Computed values

compound & symmetry & system & functional & remark & result \\
\hline
low quartz (silicon dioxide) & - & tin–phosphorus defect pair (Sn$_{\mathrm{Si}}$–P$_{\mathrm{Si}}$), most favourable atomic arrangement for each defect charge & hybrid DFT (HSE06) & not checked against measurements & change in formation energy at a hydrostatic volume change of -1.5% (charge +1, Fermi level at the valence band top) 4 meV; change in formation energy at a hydrostatic volume change of +1.5% (charge +1, Fermi level at the valence band top) 4 meV; change in formation energy at -2% biaxial strain in the (001) plane (charge +1, Fermi level at the valence band top) -14 meV; change in formation energy at +2% biaxial strain in the (001) plane (charge +1, Fermi level at the valence band top) 40 meV; change in formation energy at -1% strain under uniaxial stress along [100] in the most favourable orientation (charge +1, Fermi level at the valence band top) -40 meV; change in formation energy at +1% strain under uniaxial stress along [100] in the most favourable orientation (charge +1, Fermi level at the valence band top) -13 meV \\
4H-silicon carbide & - & phosphorus–beryllium defect pair (P$_{\mathrm{Si}}$–Be$_{\mathrm{Si}}$), most favourable atomic arrangement for each defect charge & hybrid DFT (HSE06) & not checked against measurements & change in formation energy at a hydrostatic volume change of -1.5% (charge 0) -69 meV; change in formation energy at a hydrostatic volume change of +1.5% (charge 0) 61 meV; change in formation energy at -2% biaxial strain in the (001) plane (charge 0) -245 meV; change in formation energy at +2% biaxial strain in the (001) plane (charge 0) 132 meV; change in formation energy at -1% strain under uniaxial stress along [100] in the most favourable orientation (charge 0) -57 meV; change in formation energy at +1% strain under uniaxial stress along [100] in the most favourable orientation (charge 0) 20 meV \\
sapphire (aluminum oxide) & - & vacancy–carbon defect pair (Va$_{\mathrm{Al}}$–C$_{\mathrm{Al}}$), most favourable atomic arrangement for each defect charge & hybrid DFT (HSE06) & the spin is unsure; the supercell may bias an open shell's anisotropy; not checked against measurements & change in formation energy at a hydrostatic volume change of -1.5% (charge 0) 117 meV; change in formation energy at a hydrostatic volume change of +1.5% (charge 0) -145 meV; change in formation energy at -2% biaxial strain in the (001) plane (charge 0) -183 meV; change in formation energy at +2% biaxial strain in the (001) plane (charge 0) -49 meV; change in formation energy at -1% strain under uniaxial stress along [100] in the most favourable orientation (charge 0) -33 meV; change in formation energy at +1% strain under uniaxial stress along [100] in the most favourable orientation (charge 0) -8 meV \\
HZO & Pc & hydrogen–yttrium defect pair (H$_{\mathrm{i}}$–Y$_{\mathrm{Zr}}$), atomically ordered alloy, global-minimum geometry for each charge state q & hybrid DFT (HSE06) & not checked against measurements & change in formation energy at a hydrostatic volume change of -1.5% (charge -2, Fermi level at the valence band top) 190 meV; change in formation energy at a hydrostatic volume change of +1.5% (charge -2, Fermi level at the valence band top) -173 meV; change in formation energy at -2% biaxial strain in the (001) plane (charge -2, Fermi level at the valence band top) 129 meV; change in formation energy at +2% biaxial strain in the (001) plane (charge -2, Fermi level at the valence band top) -136 meV; change in formation energy at -1% strain under uniaxial stress along [100] (charge -2, Fermi level at the valence band top) -29 meV; change in formation energy at +1% strain under uniaxial stress along [100] (charge -2, Fermi level at the valence band top) 27 meV \\